Relaxed structures from a DFT study of these cases:
- HfCl4 adsorbed on a full inhibitor layer of 1,2-ethanedithiol (bound by ethanedithiol → C2H5S2* + ½ H2; 3.4 per nm²) on bare W(110)
- the reaction HfCl4 → HfCl3* + Cl* at a full inhibitor layer of 1,2-ethanedithiol (bound by ethanedithiol → C2H5S2* + ½ H2; 3.4 per nm²) on bare W(110)
- HfCl4 adsorbed on a full inhibitor layer of 1,2-ethanedithiol (bound by ethanedithiol → C2H5S2* + ½ H2; 3.4 per nm²), less one molecule per cell, on bare W(110)
- the reaction HfCl4 → HfCl3* + Cl* at a full inhibitor layer of 1,2-ethanedithiol (bound by ethanedithiol → C2H5S2* + ½ H2; 3.4 per nm²), less one molecule per cell, on bare W(110)

They can include metastable forms and reference structures, such as a clean host or a free molecule. Learned potentials proposed many of the starting structures, and made any amorphous part.

A slab (C10Cl4H25HfS10W84), relaxed in r2SCAN+rVV10 with the first 42 atoms held:
134
Lattice="12.9382 0 0 -5.9863 11.47 0 0 0 27.5" pbc="T T F"
W 3.862 0.273 6
W 11.586 0.819 6
W 6.373 1.365 6
W 1.159 1.912 6
W 8.883 2.458 6
W 3.669 3.004 6
W -1.545 3.55 6
W 6.179 4.096 6
W 0.965 4.643 6
W 8.69 5.189 6
W 3.476 5.735 6
W -1.738 6.281 6
W 5.986 6.827 6
W 0.772 7.374 6
W 8.497 7.92 6
W 3.283 8.466 6
W -1.931 9.012 6
W 5.793 9.558 6
W 0.579 10.104 6
W -4.635 10.651 6
W 3.09 11.197 6
W 0 0 8.235
W 7.724 0.546 8.235
W 2.51 1.092 8.235
W 10.235 1.639 8.235
W 5.021 2.185 8.235
W -0.193 2.731 8.235
W 7.531 3.277 8.235
W 2.317 3.823 8.235
W 10.042 4.37 8.235
W 4.828 4.916 8.235
W -0.386 5.462 8.235
W 7.338 6.008 8.235
W 2.124 6.554 8.235
W -3.09 7.101 8.235
W 4.635 7.647 8.235
W -0.579 8.193 8.235
W 7.145 8.739 8.235
W 1.931 9.285 8.235
W -3.283 9.832 8.235
W 4.441 10.378 8.235
W -0.772 10.924 8.235
W 1.171 1.901 10.439
W 3.677 3.015 10.441
W 3.875 0.278 10.462
W 11.575 0.823 10.454
W 6.382 1.355 10.476
W 8.875 2.465 10.456
W -1.536 3.548 10.458
W 6.166 4.106 10.469
W 0.962 4.648 10.476
W 8.69 5.187 10.492
W 3.48 5.762 10.484
W -1.735 6.278 10.465
W 5.995 6.834 10.478
W 0.766 7.39 10.473
W 8.504 7.916 10.494
W 3.28 8.468 10.472
W -1.932 9.011 10.482
W 5.794 9.544 10.495
W 0.582 10.091 10.468
W -4.639 10.639 10.457
W 3.081 11.175 10.491
W 0.076 0.046 12.63
W 7.691 0.531 12.612
W 2.529 1.134 12.581
W 10.266 1.637 12.624
W 2.315 3.771 12.608
W 4.853 4.958 12.628
W 2.155 6.557 12.648
W -0.589 8.177 12.64
W -3.242 9.835 12.649
W 5.016 2.19 12.681
W -0.191 2.693 12.669
W 7.544 3.256 12.663
W 10.046 4.357 12.658
W -0.376 5.439 12.661
W 7.31 6.01 12.698
W -3.131 7.108 12.692
W 4.635 7.714 12.748
W 7.114 8.778 12.697
W 4.38 10.387 12.677
W -0.788 10.956 12.675
W 1.876 9.254 12.784
S 2.926 5.133 14.492
S 10.053 0.35 14.683
S 8.81 3.626 14.665
S -0.271 3.974 14.676
S 8.407 7.036 14.693
S 7.245 10.29 14.675
S -1.957 10.443 14.768
Cl -1.013 7.321 15.041
H 2.86 1.078 15.088
S 5.319 2.58 15.089
S 4.852 7.79 15.208
S 1.43 9.666 15.182
H 9.164 2.516 15.383
H 4.385 3.505 15.433
H -4.522 10.265 15.361
H 12.124 1.328 15.5
H -1.348 3.852 15.513
H 5.166 6.525 15.591
C 3.519 0.47 15.731
H 1.456 2.734 15.77
H 2.599 7.227 15.822
C 11.455 0.562 15.901
C 0.998 3.693 16.018
H 7.134 4.668 16.012
C 8.219 4.61 16.118
C 1.995 4.805 16.11
C 8.866 5.957 16.148
C 4.713 1.263 16.212
H -2.982 5.898 16.166
C 6.213 10.752 16.167
H 5.587 0.631 16.345
C 3.342 7.889 16.255
H 3.517 10.068 16.259
H 1.503 5.74 16.373
C 2.772 9.285 16.388
H 5.568 9.911 16.411
H 2.937 0.1 16.581
H 10.983 0.924 16.82
Hf -0.633 9.064 16.762
H 0.423 3.613 16.946
H 2.759 4.585 16.862
H 8.468 4.01 16.999
H 8.537 6.529 17.018
H 6.953 10.873 16.963
H 4.518 1.748 17.171
H 3.648 7.506 17.232
H 2.337 9.408 17.381
Cl -2.859 8.979 17.625
Cl 0.273 7.27 18.04
Cl 0.154 10.687 18.32

A slab (C8Cl4H20HfS8W84), relaxed in r2SCAN+rVV10 with the first 42 atoms held:
125
Lattice="12.9382 0 0 -5.9863 11.47 0 0 0 25" pbc="T T F"
W 3.862 0.273 6
W 11.586 0.819 6
W 6.373 1.365 6
W 1.159 1.912 6
W 8.883 2.458 6
W 3.669 3.004 6
W -1.545 3.55 6
W 6.179 4.096 6
W 0.965 4.643 6
W 8.69 5.189 6
W 3.476 5.735 6
W -1.738 6.281 6
W 5.986 6.827 6
W 0.772 7.374 6
W 8.497 7.92 6
W 3.283 8.466 6
W -1.931 9.012 6
W 5.793 9.558 6
W 0.579 10.104 6
W -4.635 10.651 6
W 3.09 11.197 6
W 0 0 8.235
W 7.724 0.546 8.235
W 2.51 1.092 8.235
W 10.235 1.639 8.235
W 5.021 2.185 8.235
W -0.193 2.731 8.235
W 7.531 3.277 8.235
W 2.317 3.823 8.235
W 10.042 4.37 8.235
W 4.828 4.916 8.235
W -0.386 5.462 8.235
W 7.338 6.008 8.235
W 2.124 6.554 8.235
W -3.09 7.101 8.235
W 4.635 7.647 8.235
W -0.579 8.193 8.235
W 7.145 8.739 8.235
W 1.931 9.285 8.235
W -3.283 9.832 8.235
W 4.441 10.378 8.235
W -0.772 10.924 8.235
W 3.675 3.011 10.448
W 3.47 5.74 10.448
W 3.864 0.284 10.464
W 11.57 0.829 10.471
W 6.379 1.357 10.493
W 1.172 1.91 10.452
W 8.865 2.453 10.482
W -1.533 3.548 10.462
W 6.161 4.089 10.46
W 0.965 4.646 10.477
W 8.691 5.18 10.476
W -1.735 6.286 10.465
W 5.997 6.853 10.479
W 0.76 7.388 10.454
W 8.509 7.917 10.485
W 3.291 8.472 10.478
W -1.933 9.017 10.476
W 5.801 9.568 10.475
W 0.591 10.102 10.471
W -4.65 10.629 10.473
W 3.081 11.197 10.508
W 0.078 0.049 12.624
W 2.536 1.152 12.581
W 10.274 1.643 12.649
W 2.322 3.806 12.642
W 10.053 4.367 12.641
W 4.855 4.954 12.595
W 7.316 5.987 12.611
W 2.153 6.539 12.612
W 4.658 7.683 12.598
W -3.275 9.825 12.638
W 5.018 2.23 12.7
W -0.171 2.72 12.701
W 7.535 3.271 12.679
W -0.372 5.46 12.656
W -3.089 7.115 12.661
W -0.58 8.169 12.697
W 1.966 9.251 12.706
W 4.439 10.392 12.7
W -0.804 10.952 12.664
W 7.639 0.523 12.783
W 7.122 8.727 12.833
S 2.953 5.309 14.518
S 8.242 7.212 14.55
S 10.244 0.319 14.69
S 8.843 3.763 14.655
S -0.282 4.079 14.683
S 7.251 10.272 14.658
S -2.181 10.628 14.707
H 2.499 1.237 15.029
Hf 0.304 9.968 15.146
S 5.136 2.617 15.197
Cl -0.813 7.699 15.189
Cl 2.454 8.81 15.233
H 4.209 3.598 15.305
Cl 7.401 0.673 15.422
H 9.257 2.719 15.439
H 6.587 5.618 15.418
H -4.541 10.23 15.383
H -1.362 3.963 15.516
C 3.16 0.625 15.667
H 12.31 1.146 15.752
C 7.54 5.981 15.811
C 11.552 0.396 16.001
H 1.487 3.098 15.98
C 0.962 4.05 16.084
C 8.493 4.869 16.12
C 1.905 5.219 16.081
H 1.384 6.177 16.133
H 5.381 9.712 16.108
C 6.149 10.487 16.132
C 4.235 1.456 16.316
H 2.54 0.175 16.45
H 9.466 5.241 16.452
H 7.357 6.58 16.707
H 4.989 0.828 16.792
H 11.01 0.693 16.903
H 8.073 4.199 16.875
H 2.608 5.144 16.914
H 0.355 4.041 16.995
H 6.79 10.359 17.009
H 3.797 2.093 17.09
Cl -0.08 10.015 17.58

A slab (C8Cl4H20HfS8W84), relaxed in r2SCAN+rVV10 with the first 42 atoms held:
125
Lattice="12.9382 0 0 -5.9863 11.47 0 0 0 25" pbc="T T F"
W 3.862 0.273 6
W 11.586 0.819 6
W 6.373 1.365 6
W 1.159 1.912 6
W 8.883 2.458 6
W 3.669 3.004 6
W -1.545 3.55 6
W 6.179 4.096 6
W 0.965 4.643 6
W 8.69 5.189 6
W 3.476 5.735 6
W -1.738 6.281 6
W 5.986 6.827 6
W 0.772 7.374 6
W 8.497 7.92 6
W 3.283 8.466 6
W -1.931 9.012 6
W 5.793 9.558 6
W 0.579 10.104 6
W -4.635 10.651 6
W 3.09 11.197 6
W 0 0 8.235
W 7.724 0.546 8.235
W 2.51 1.092 8.235
W 10.235 1.639 8.235
W 5.021 2.185 8.235
W -0.193 2.731 8.235
W 7.531 3.277 8.235
W 2.317 3.823 8.235
W 10.042 4.37 8.235
W 4.828 4.916 8.235
W -0.386 5.462 8.235
W 7.338 6.008 8.235
W 2.124 6.554 8.235
W -3.09 7.101 8.235
W 4.635 7.647 8.235
W -0.579 8.193 8.235
W 7.145 8.739 8.235
W 1.931 9.285 8.235
W -3.283 9.832 8.235
W 4.441 10.378 8.235
W -0.772 10.924 8.235
W 3.867 0.273 10.449
W 3.667 3.023 10.437
W 6.167 4.102 10.445
W 11.571 0.828 10.48
W 6.383 1.367 10.472
W 1.163 1.9 10.451
W 8.88 2.457 10.479
W -1.528 3.548 10.474
W 0.951 4.632 10.456
W 8.701 5.184 10.48
W 3.467 5.737 10.471
W -1.741 6.293 10.478
W 5.991 6.85 10.483
W 0.769 7.365 10.473
W 8.502 7.918 10.496
W 3.296 8.475 10.467
W -1.939 9.005 10.489
W 5.801 9.565 10.482
W 0.596 10.089 10.468
W -4.657 10.622 10.469
W 3.091 11.191 10.479
W 0.05 0.045 12.627
W 2.528 1.103 12.559
W 5.047 2.185 12.627
W 2.377 3.766 12.642
W 7.302 5.985 12.596
W 2.133 6.556 12.562
W 4.612 7.674 12.62
W -0.796 10.944 12.632
W 7.647 0.551 12.694
W 10.267 1.642 12.671
W -0.153 2.704 12.714
W 7.538 3.287 12.673
W 10.054 4.355 12.654
W 4.827 4.968 12.69
W -0.348 5.433 12.685
W -3.036 7.116 12.748
W -0.578 8.108 12.725
W 1.894 9.303 12.66
W -3.274 9.848 12.658
W 4.356 10.371 12.691
W 7.128 8.74 12.842
S 8.148 7.143 14.525
S 6.231 1.445 14.613
S 9.864 0.261 14.693
S 8.781 3.83 14.671
S 0.004 4.134 14.684
S 3.605 4.108 14.713
S 7.121 10.331 14.686
S -1.975 10.415 14.662
Cl 0.795 8.435 14.862
H 2.254 6.109 15.213
H 3.282 1.176 15.291
H 9.127 2.752 15.445
H 6.857 2.339 15.454
H 6.401 5.847 15.536
H -4.71 10.417 15.47
H -1.025 3.984 15.569
C 2.484 5.173 15.735
C 3.865 0.393 15.791
H 11.866 1.122 15.827
Hf -1.751 8.146 15.776
C 7.416 6.053 15.878
C 11.184 0.292 16.028
H 5.225 9.595 15.976
C 5.245 0.86 16.137
C 1.247 4.384 16.076
C 5.912 10.436 16.081
C 8.201 4.808 16.165
H 1.497 3.379 16.425
H 5.833 0.084 16.627
H 3.342 0.03 16.68
H 7.581 4.093 16.713
H 9.108 5.017 16.727
H 3.006 5.428 16.663
H 5.204 1.762 16.751
H 0.647 4.903 16.825
H 7.405 6.691 16.765
Cl -1.639 6.019 16.886
H 10.64 0.473 16.957
Cl -3.724 8.809 17.019
H 6.516 10.312 16.983
Cl -0.514 9.144 17.597

A slab (C8H20S8W84), relaxed in r2SCAN+rVV10 with the first 42 atoms held:
120
Lattice="12.9382 0 0 -5.9863 11.47 0 0 0 25" pbc="T T F"
W 3.862 0.273 6
W 11.586 0.819 6
W 6.373 1.365 6
W 1.159 1.912 6
W 8.883 2.458 6
W 3.669 3.004 6
W -1.545 3.55 6
W 6.179 4.096 6
W 0.965 4.643 6
W 8.69 5.189 6
W 3.476 5.735 6
W -1.738 6.281 6
W 5.986 6.827 6
W 0.772 7.374 6
W 8.497 7.92 6
W 3.283 8.466 6
W -1.931 9.012 6
W 5.793 9.558 6
W 0.579 10.104 6
W -4.635 10.651 6
W 3.09 11.197 6
W 0 0 8.235
W 7.724 0.546 8.235
W 2.51 1.092 8.235
W 10.235 1.639 8.235
W 5.021 2.185 8.235
W -0.193 2.731 8.235
W 7.531 3.277 8.235
W 2.317 3.823 8.235
W 10.042 4.37 8.235
W 4.828 4.916 8.235
W -0.386 5.462 8.235
W 7.338 6.008 8.235
W 2.124 6.554 8.235
W -3.09 7.101 8.235
W 4.635 7.647 8.235
W -0.579 8.193 8.235
W 7.145 8.739 8.235
W 1.931 9.285 8.235
W -3.283 9.832 8.235
W 4.441 10.378 8.235
W -0.772 10.924 8.235
W 3.861 0.274 10.454
W 11.577 0.832 10.481
W 6.377 1.374 10.478
W 1.164 1.908 10.459
W 8.88 2.46 10.476
W 3.671 3.016 10.459
W -1.525 3.549 10.472
W 6.162 4.096 10.462
W 0.957 4.634 10.471
W 8.688 5.177 10.481
W 3.468 5.732 10.475
W -1.739 6.285 10.465
W 5.988 6.844 10.489
W 0.769 7.36 10.473
W 8.498 7.917 10.484
W 3.295 8.473 10.472
W -1.933 8.998 10.478
W 5.8 9.563 10.484
W 0.59 10.1 10.463
W -4.658 10.63 10.459
W 3.105 11.198 10.458
W 0.063 0.052 12.627
W 2.547 1.083 12.584
W 7.287 5.992 12.618
W 2.12 6.585 12.605
W 4.604 7.675 12.632
W 1.914 9.29 12.604
W -3.268 9.836 12.623
W -0.768 10.908 12.635
W 7.67 0.544 12.663
W 10.272 1.638 12.666
W 5.051 2.136 12.677
W -0.151 2.722 12.724
W 7.529 3.285 12.689
W 2.367 3.772 12.659
W 10.053 4.359 12.651
W 4.813 4.968 12.701
W -0.365 5.485 12.681
W -3.084 7.079 12.666
W -0.583 8.175 12.695
W 4.38 10.386 12.697
W 7.118 8.741 12.831
S 8.245 7.219 14.541
S -1.739 9.634 14.509
S 6.334 1.232 14.598
S 9.904 0.277 14.715
S 8.848 3.783 14.662
S -0.055 4.216 14.685
S 3.534 4.189 14.743
S 7.154 10.314 14.672
H 2.194 6.256 15.083
H 9.223 2.718 15.446
H -4.655 10.396 15.438
H 6.615 5.646 15.487
H 3.733 0.215 15.646
H 6.936 2.046 15.558
H -1.077 4.052 15.594
C 2.416 5.349 15.671
H 11.951 1.131 15.776
C 7.579 6.013 15.848
C -1.505 10.92 15.878
C 5.852 0.043 16.003
C 11.256 0.322 16.018
H 5.261 9.624 16.001
H 0.655 10.757 16.009
C 1.159 4.621 16.078
C 8.545 4.906 16.134
C 5.962 10.456 16.09
H 9.531 5.284 16.418
H 1.388 3.667 16.559
H 2.943 5.679 16.573
H 0.548 5.238 16.741
H 7.427 6.625 16.741
H -1.779 10.4 16.8
H 5.92 0.654 16.909
H 8.162 4.245 16.918
H 10.739 0.545 16.955
H 6.571 10.338 16.99

A slab (C8H20S8W84), relaxed in r2SCAN+rVV10 with the first 42 atoms held:
120
Lattice="12.9382 0 0 -5.9863 11.47 0 0 0 25" pbc="T T F"
W 3.862 0.273 6
W 11.586 0.819 6
W 6.373 1.365 6
W 1.159 1.912 6
W 8.883 2.458 6
W 3.669 3.004 6
W -1.545 3.55 6
W 6.179 4.096 6
W 0.965 4.643 6
W 8.69 5.189 6
W 3.476 5.735 6
W -1.738 6.281 6
W 5.986 6.827 6
W 0.772 7.374 6
W 8.497 7.92 6
W 3.283 8.466 6
W -1.931 9.012 6
W 5.793 9.558 6
W 0.579 10.104 6
W -4.635 10.651 6
W 3.09 11.197 6
W 0 0 8.235
W 7.724 0.546 8.235
W 2.51 1.092 8.235
W 10.235 1.639 8.235
W 5.021 2.185 8.235
W -0.193 2.731 8.235
W 7.531 3.277 8.235
W 2.317 3.823 8.235
W 10.042 4.37 8.235
W 4.828 4.916 8.235
W -0.386 5.462 8.235
W 7.338 6.008 8.235
W 2.124 6.554 8.235
W -3.09 7.101 8.235
W 4.635 7.647 8.235
W -0.579 8.193 8.235
W 7.145 8.739 8.235
W 1.931 9.285 8.235
W -3.283 9.832 8.235
W 4.441 10.378 8.235
W -0.772 10.924 8.235
W 3.87 0.276 10.477
W 11.575 0.826 10.47
W 6.379 1.358 10.488
W 1.172 1.906 10.458
W 8.878 2.466 10.469
W 3.673 3.01 10.457
W -1.525 3.549 10.464
W 6.16 4.091 10.468
W 0.97 4.65 10.492
W 8.688 5.184 10.479
W 3.471 5.739 10.464
W -1.738 6.278 10.46
W 5.999 6.847 10.485
W 0.749 7.381 10.462
W 8.504 7.918 10.482
W 3.286 8.463 10.473
W -1.938 9.017 10.482
W 5.803 9.557 10.47
W 0.59 10.108 10.459
W -4.654 10.628 10.475
W 3.087 11.2 10.467
W 0.048 0.058 12.638
W 7.703 0.525 12.635
W 2.519 1.132 12.598
W 10.27 1.637 12.64
W 2.327 3.798 12.646
W 10.049 4.364 12.649
W 4.855 4.942 12.618
W 7.316 6.004 12.618
W 4.634 7.689 12.63
W -0.566 8.169 12.612
W 1.91 9.268 12.614
W 5.014 2.17 12.722
W -0.192 2.724 12.707
W 7.532 3.263 12.674
W -0.379 5.482 12.696
W 2.132 6.582 12.674
W -3.065 7.106 12.667
W -3.253 9.831 12.664
W 4.381 10.362 12.657
W -0.76 10.93 12.714
W 7.121 8.753 12.833
S 3.02 5.281 14.502
S 8.276 7.275 14.543
S 9.724 0.223 14.587
S 8.831 3.778 14.647
S -0.258 4.084 14.689
S -1.966 10.155 14.719
S 7.004 10.322 14.688
S 5.247 2.403 15.181
H 2.912 0.792 15.293
H 6.604 5.673 15.379
H 9.255 2.758 15.463
H -4.858 10.384 15.53
H 4.154 3.087 15.614
H -1.315 3.965 15.559
C 3.637 0.146 15.81
C 7.555 6.03 15.788
H 11.618 1.089 15.876
H 1.545 3.036 15.875
H 5.064 9.541 15.884
C 10.956 0.231 16.017
C 5.725 10.395 16.042
H 5.782 0.289 16.093
C 1.031 3.984 16.051
C 8.495 4.908 16.103
C 1.986 5.144 16.081
C 4.889 0.91 16.201
H 1.473 6.104 16.16
H 9.476 5.269 16.425
H 7.36 6.624 16.685
H -2.83 11.201 16.703
H 10.366 0.357 16.929
H 8.07 4.254 16.869
H 2.696 5.034 16.904
H 0.453 3.928 16.979
H 6.291 10.265 16.969
H 4.839 1.271 17.232

A slab (C8Cl4H20HfS8W84), relaxed in r2SCAN+rVV10 with the first 42 atoms held:
125
Lattice="12.9382 0 0 -5.9863 11.47 0 0 0 25" pbc="T T F"
W 3.862 0.273 6
W 11.586 0.819 6
W 6.373 1.365 6
W 1.159 1.912 6
W 8.883 2.458 6
W 3.669 3.004 6
W -1.545 3.55 6
W 6.179 4.096 6
W 0.965 4.643 6
W 8.69 5.189 6
W 3.476 5.735 6
W -1.738 6.281 6
W 5.986 6.827 6
W 0.772 7.374 6
W 8.497 7.92 6
W 3.283 8.466 6
W -1.931 9.012 6
W 5.793 9.558 6
W 0.579 10.104 6
W -4.635 10.651 6
W 3.09 11.197 6
W 0 0 8.235
W 7.724 0.546 8.235
W 2.51 1.092 8.235
W 10.235 1.639 8.235
W 5.021 2.185 8.235
W -0.193 2.731 8.235
W 7.531 3.277 8.235
W 2.317 3.823 8.235
W 10.042 4.37 8.235
W 4.828 4.916 8.235
W -0.386 5.462 8.235
W 7.338 6.008 8.235
W 2.124 6.554 8.235
W -3.09 7.101 8.235
W 4.635 7.647 8.235
W -0.579 8.193 8.235
W 7.145 8.739 8.235
W 1.931 9.285 8.235
W -3.283 9.832 8.235
W 4.441 10.378 8.235
W -0.772 10.924 8.235
W 3.867 0.281 10.475
W 11.573 0.825 10.456
W 6.381 1.355 10.496
W 1.173 1.909 10.451
W 8.872 2.461 10.465
W 3.676 3.004 10.451
W -1.523 3.557 10.469
W 6.158 4.091 10.463
W 0.965 4.644 10.488
W 8.693 5.191 10.484
W 3.467 5.734 10.454
W -1.738 6.279 10.484
W 5.998 6.849 10.478
W 0.756 7.379 10.471
W 8.505 7.916 10.488
W 3.287 8.466 10.47
W -1.94 9.014 10.487
W 5.807 9.558 10.453
W 0.59 10.109 10.458
W -4.649 10.627 10.475
W 3.075 11.191 10.484
W 0.045 0.057 12.622
W 2.524 1.151 12.589
W 10.262 1.645 12.618
W 2.323 3.799 12.647
W 4.856 4.946 12.593
W 7.323 5.999 12.615
W 2.161 6.535 12.633
W 4.659 7.674 12.593
W -0.54 8.254 12.608
W -3.282 9.839 12.645
W 4.418 10.359 12.627
W 7.694 0.509 12.693
W 5.017 2.211 12.727
W -0.202 2.708 12.678
W 7.522 3.26 12.674
W 10.029 4.341 12.652
W -3.09 7.099 12.737
W 1.938 9.226 12.736
W -0.784 10.968 12.727
W -0.4 5.471 12.77
W 7.112 8.742 12.831
S 9.8 0.235 14.523
S 2.932 5.258 14.546
S 8.155 7.232 14.587
S 8.79 3.758 14.659
S -0.294 3.959 14.696
Cl -1.28 7.131 14.656
S 6.988 10.314 14.675
S -2.193 10.557 14.74
H 2.426 1.117 14.973
S 5.149 2.506 15.214
Cl 2.332 8.673 15.249
Hf 0.28 9.981 15.271
H 4.379 3.612 15.375
H 6.484 5.597 15.369
H 9.185 2.724 15.468
H -1.381 3.906 15.528
H -4.879 10.333 15.52
C 3.09 0.555 15.655
C 7.421 5.962 15.797
H 11.638 1.108 15.895
H 5.044 9.562 15.899
C 10.967 0.251 15.997
H 1.519 3.028 15.953
C 5.719 10.409 16.036
C 0.954 3.953 16.081
C 8.376 4.853 16.118
C 1.845 5.164 16.081
H 1.282 6.1 16.114
C 4.09 1.45 16.327
H 2.452 0.107 16.425
Cl 7.204 0.331 16.503
H 9.332 5.226 16.495
H 7.207 6.543 16.698
H 7.933 4.168 16.846
H 10.324 0.367 16.873
H 4.786 0.876 16.938
H 2.53 5.134 16.932
H 3.573 2.158 16.979
H 0.358 3.901 16.997
H 6.29 10.282 16.96
Cl -0.474 8.907 17.324

A slab (C8Cl4H20HfS8W84), relaxed in r2SCAN+rVV10 with the first 42 atoms held:
125
Lattice="12.9382 0 0 -5.9863 11.47 0 0 0 25" pbc="T T F"
W 3.862 0.273 6
W 11.586 0.819 6
W 6.373 1.365 6
W 1.159 1.912 6
W 8.883 2.458 6
W 3.669 3.004 6
W -1.545 3.55 6
W 6.179 4.096 6
W 0.965 4.643 6
W 8.69 5.189 6
W 3.476 5.735 6
W -1.738 6.281 6
W 5.986 6.827 6
W 0.772 7.374 6
W 8.497 7.92 6
W 3.283 8.466 6
W -1.931 9.012 6
W 5.793 9.558 6
W 0.579 10.104 6
W -4.635 10.651 6
W 3.09 11.197 6
W 0 0 8.235
W 7.724 0.546 8.235
W 2.51 1.092 8.235
W 10.235 1.639 8.235
W 5.021 2.185 8.235
W -0.193 2.731 8.235
W 7.531 3.277 8.235
W 2.317 3.823 8.235
W 10.042 4.37 8.235
W 4.828 4.916 8.235
W -0.386 5.462 8.235
W 7.338 6.008 8.235
W 2.124 6.554 8.235
W -3.09 7.101 8.235
W 4.635 7.647 8.235
W -0.579 8.193 8.235
W 7.145 8.739 8.235
W 1.931 9.285 8.235
W -3.283 9.832 8.235
W 4.441 10.378 8.235
W -0.772 10.924 8.235
W 3.868 0.28 10.477
W 11.579 0.83 10.462
W 6.382 1.351 10.498
W 1.171 1.909 10.456
W 8.876 2.463 10.466
W 3.681 3.009 10.455
W -1.533 3.554 10.467
W 6.167 4.102 10.473
W 0.965 4.644 10.479
W 8.691 5.188 10.497
W 3.472 5.739 10.453
W -1.735 6.284 10.468
W 5.988 6.833 10.468
W 0.756 7.389 10.46
W 8.507 7.911 10.479
W 3.28 8.462 10.465
W -1.931 9.02 10.482
W 5.806 9.549 10.457
W 0.582 10.095 10.479
W -4.639 10.643 10.46
W 3.075 11.188 10.483
W 0.049 0.055 12.638
W 2.532 1.145 12.597
W 10.281 1.652 12.617
W 2.327 3.798 12.636
W 4.865 4.961 12.618
W 2.153 6.543 12.61
W 4.642 7.675 12.603
W -3.295 9.833 12.632
W 4.404 10.36 12.617
W 7.689 0.511 12.69
W 5.026 2.212 12.719
W -0.182 2.707 12.708
W 7.533 3.261 12.662
W 10.049 4.364 12.672
W -0.377 5.457 12.662
W 7.317 6.032 12.72
W -3.127 7.13 12.685
W -0.588 8.177 12.694
W 7.085 8.761 12.681
W 1.929 9.233 12.735
W -0.775 10.954 12.728
S 9.867 0.233 14.53
S 2.963 5.292 14.506
S 7.005 10.183 14.643
S 8.794 3.603 14.663
S -0.266 4.068 14.691
S 8.464 7.046 14.711
S -2.265 10.621 14.703
H 2.396 1.228 14.955
Cl -0.848 7.668 15.134
S 5.147 2.528 15.206
H 4.374 3.632 15.341
Cl 2.285 8.789 15.28
H 9.133 2.495 15.385
Hf 0.168 9.996 15.382
H -1.341 3.954 15.53
H -4.853 10.191 15.479
C 3.045 0.628 15.62
H 11.762 1.005 15.879
H 5.034 9.489 15.861
C 11.053 0.179 15.983
H 1.503 3.058 15.96
H 7.182 4.722 16.037
C 5.744 10.304 16.008
C 0.989 4.013 16.081
C 8.265 4.613 16.121
C 1.943 5.173 16.085
H -2.876 5.826 16.06
C 8.976 5.932 16.12
H 1.431 6.134 16.164
C 4.081 1.476 16.304
H 2.396 0.181 16.381
Cl 7.257 0.45 16.373
H 10.425 0.319 16.866
H 4.766 0.866 16.894
H 2.659 5.076 16.905
H 6.309 10.14 16.929
H 3.593 2.18 16.982
H 0.39 3.998 16.996
H 8.505 4.005 16.997
H 8.73 6.502 17.019
Cl -0.711 9.671 17.655
